Computed values

According to Boltzmann equation in r²SCAN+rVV10, with Mg's mass set to 72, Mg2TeSe (R3m) (temperature: 300, mass of: Mg, mass: 72.0) has a share of the lattice thermal conductivity that is tunnelling between modes at 300 K by the Boltzmann equation in r2SCAN, with one element's mass changed of 0.69 %, a share of the heat-carrying phonons' scattering that is by four-phonon collisions at 300 K by the Boltzmann equation in r2SCAN, with one element's mass changed of 15.3 %, a free path beyond which half of the heat is carried at 300 K by the Boltzmann equation in r2SCAN, with one element's mass changed of 68.6 nm, a lattice thermal conductivity along a at 300 K by the Boltzmann equation in r2SCAN, with one element's mass changed of 9.13 W/(m K), a lattice thermal conductivity along b at 300 K by the Boltzmann equation in r2SCAN, with one element's mass changed of 9.13 W/(m K) and a lattice thermal conductivity along c at 300 K by the Boltzmann equation in r2SCAN, with one element's mass changed of 7.53 W/(m K). According to G₀W₀@r²SCAN, Sr3Ge2P4 (P21/c) (start: r²SCAN) has a least direct gap by G0W0 from r2SCAN of 1.79 eV and an excess of the least direct gap over the band gap by G0W0 from r2SCAN of 0.02 eV. At the Meep, on r²SCAN level, FeB-type hafnium monosilicide shows a contrast of the mask's dense lines of 94.2 % and a mask's difference in best focus between two pitches of 6.3 nm. At the BSE on r²SCAN level, CuBSeS (Cc) shows a linear dichroism of the S K edge of 0.28 Mb and a depth of the S K edge's first peak under the conduction band by the Bethe-Salpeter equation of 0.1 eV.